First-principles data

| Compound | System | Method | Remark | Molecular adsorption energy (negative if bound) [eV] |
|---|---|---|---|---|
| clean (110) facet of W | dimethylbis(methylcyclopentadienyl)hafnium adsorbed on a full inhibitor layer of acetylacetone (enol) (bound by Hacac → C5H7O2* + ½ H2; 2.7 per nm²), less one molecule per cell,, slab cell with a surface area of 1.48 nm² | optB88-vdW//r²SCAN+rVV10 | not checked against measurements | -1.22 |
| TiN (100), bare | bis(cyclopentadienyl)nickel adsorbed on a full inhibitor layer of butanethiol (bound by BuSH → C4H9S* + ½ H2; 5.6 per nm²), less one molecule per cell,, slab cell with a surface area of 1.78 nm² | rev-vdW-DF2//r²SCAN+rVV10 | not checked against measurements; the reference layer relaxed to a lower form | -0.41 |
| clean (0001) facet of Ru | bis(acetylacetonato)dicarbonylruthenium adsorbed on a full inhibitor layer of bis(dimethylamino)dimethylsilane (bound by SiMe2(NMe2)2 → SiC6H17N2* + ½ H2; 1.9 per nm²), less one molecule per cell,, slab cell with a surface area of 1.57 nm² | rev-vdW-DF2//r²SCAN+rVV10 | not checked against measurements | -2.04 |
| methylated amorphous SiO2 as a model for SiOCH, with 2.8 Si–CH3 nm⁻² and 1.4 OH nm⁻² | Co(CO)3(NO) adsorbed on a full inhibitor layer of (dimethylamino)trimethylsilane (bound by SiMe3(NMe2) + H* → SiC3H9* + C2H7N; 0.7 per nm²), slab cell with a surface area of 1.45 nm² | rev-vdW-DF2//r²SCAN+rVV10 | not checked against measurements; one patch of a glass that a learned potential made; the slab may have a lower form | -0.41 |